crystal, space group, functional, remark, maximum zone-center phonon frequency (no LO-TO splitting) [1/cm]
Fe4Ti3V, "P4/mmm, #123", DFT-PBEsol, without LO-TO splitting, 379
MnMo5Nb6, "Immm, #71", SevenNet-l3i5 (machine-learned potential), without LO-TO splitting, 206
Sc2In3GaN6, C2/m, PET-OMAD-S (machine-learned potential), without LO-TO splitting, 565
AgO6V2, "P-1, #2", SevenNet-0 (machine-learned potential), without LO-TO splitting, 830
Ag2Al2Sr, "I4/mmm, #139", MACE-MPA-0 (machine-learned potential), without LO-TO splitting, 238
Ba3Pt7Ga2, C2/m, MACE-MPA-0 (machine-learned potential), without LO-TO splitting, 224
F7Lu2Tl, "Cmmm, #65", DFT-PBEsol, without LO-TO splitting, 514
Mg3PdCu, Cmcm, PET-OMat-S (machine-learned potential), without LO-TO splitting, 273
Br2O2Pb4S, "C2/m, #12", DFT-PBEsol, without LO-TO splitting, 429
CuMoPt2, "P4/mmm, #123", PET-OMat-S (machine-learned potential), without LO-TO splitting, 218
CrNa3O4, "I-42m, #121", PET-OMat-S (machine-learned potential), without LO-TO splitting, 779
BaPtZn, "P63/mmc, #194", PET-OMat-S (machine-learned potential), without LO-TO splitting, 166
V2WB6, P6/mmm, MACE-MPA-0 (machine-learned potential), without LO-TO splitting, 992
Pt8Sb, "I4/mmm, #139", SevenNet-0 (machine-learned potential), without LO-TO splitting, 111
FeLa2O6Sn, "R-3, #148", DFT-PBEsol, not the ground state; without LO-TO splitting, 612
BaNiPdZn, "R3m, #160", SevenNet-0 (machine-learned potential), without LO-TO splitting, 193
B2MoNi, "Pnma, #62", MACE-MPA-0 (machine-learned potential), without LO-TO splitting, 762
La2O6ScY, "P21/c, #14", SevenNet-0 (machine-learned potential), without LO-TO splitting, 602
ordered InP0.8As0.2, "I-4, #82", PET-OMat-S (machine-learned potential), without LO-TO splitting, 319
N2NbOY, "Pmc21, #26", DFT-PBEsol, without LO-TO splitting, 851
BaIn2Te4, "P4/nbm, #125", PET-OMat-S (machine-learned potential), without LO-TO splitting, 183
Fe3Co2, I4/mmm, MACE-MPA-0 (machine-learned potential), without LO-TO splitting, 256
PdTa5W4, "P4/mmm, #123", EAM (force field), without LO-TO splitting, 175
F6Hg2Nb, "P-31m, #162", SevenNet-0 (machine-learned potential), without LO-TO splitting, 626
Cl3TlZn, "C2/m, #12", DFT-PBEsol, without LO-TO splitting, 325
YNi2Ga, R-3m, DFT-PBEsol, without LO-TO splitting, 265
BaCoO5Ru, "C2/c, #15", PET-OMat-S (machine-learned potential), without LO-TO splitting, 646
LaZr8, "I4/mmm, #139", PET-OMAD-S (machine-learned potential), without LO-TO splitting, 163
BaBiCdPSr, "Cmc21, #36", DFT-PBEsol, without LO-TO splitting, 240
AlGa2InS6, "C2/c, #15", SevenNet-l3i5+D3(BJ) (machine-learned potential), without LO-TO splitting, 390
ordered In0.6Ga0.4Te, "I4/mmm, #139", DFT-PBEsol, without LO-TO splitting, 129
O4PtRu, "P21/c, #14", DFT-PBEsol, without LO-TO splitting, 760